Rh2IrAl8 intermetallic (space group Cm); DFT-r2SCAN; mean Bader atomic volume of rhodium: 33.0 Å^3; mean Bader atomic volume of iridium: 36.1 Å^3; mean Bader atomic volume of aluminum: 8.5 Å^3